Simulation summary

| formula | system | functional | remark | Al 2p3/2 core ionization energy (relative to the vacuum level of the surface with no adsorbate, calibrated using one experimental peak) [eV] |
|---|---|---|---|---|
| bare AlN(10-10) surface | surface Al atom (bonded to 3 N, and to C of the adsorbate; 0.2 Å above the adsorbate-free surface's top heavy atom) beside reacted hexafluorobutadiene (split into 3 × F (on Al) and C4F3 (on Al and N)), coverage 1.08 × 10¹⁴ cm⁻² | PBEsol ΔSCF on r2SCAN+rVV10 geometries | its lab check passed, but had no case like this; its calibration, in a metal, may not carry over; other products may be lower | 77.86 |